Computed values

amorphous SiO2 with 4.1 OH/nm², reaction O-[C3H9Si]* + AlMe3 → O-AlMe2* + [C3H9Si]Me (AlMe3 = trimethylaluminium) at a full inhibitor layer of (dimethylamino)trimethylsilane (bound by SiMe3(NMe2) + H* → SiC3H9* + C2H7N; 2.8 per nm²), surface cell area 1.45 nm², p = 10 Pa by transition-state theory on rev-vdW-DF2//r2SCAN+rVV10 (remark: not checked against measurements; one patch of a glass that a learned potential made; the slab has a lower form; with estimated vibrations) → lg(k/s⁻¹) for the reaction starting from the adsorbed state, 250 °C -7.9